First-principles data

crystal, symmetry, case, functional, remark, result
Al_Sn point defect in suspended monolayer 1T-SnSe2, -, -, rev-vdW-DF2, a carrier spreads over the cell; not checked against measurements, formation energy when neutral (from fcc Al and α-Sn) -0.36 eV
rock-salt titanium(IV) carbide, "Fm-3m, no. 225", Pd_Ti, RPBE, not checked against measurements, "relaxation volume 1.2 Å3; biaxial strain coefficient of the formation energy, (001) plane, tensile strain positive -27 meV/%; strain derivative of the defect formation energy under uniaxial tension along [100] -11 meV/%"
c-elemental silicon, -, "C_Si–Zn_Si complex, charge -1, spin 1/2, about Cs symmetry, nucleus: Zn with 1 C at 2.12 Å and 3 Si at 2.42 to 2.53 Å, part of the defect, 2.51 Å from the atom with the most spin", PBEsol on HSE06 geometries, -, ⁶⁷Zn electric quadrupole coupling e²qQ/h 24.1 MHz; Voronoi atomic spin population ρ 0.093 electrons
charge-compensated Ba-doped tetragonal HfO2 (P42/nmc) with Ba on 3.12% of cation sites and vacancies on 1.56% of O sites, -, "epitaxially strained to the (111) plane of the polar phase at 0% biaxial strain, in its own lowest-energy orientation, single Hf31BaO63 SQS", PBEsol, "the same calculation in r2SCAN+rVV10 missed its lab check; the tetragonal cell is distorted, and is tetragonal only on average", energy above the polar Pca2_1 film 44.2 meV per formula unit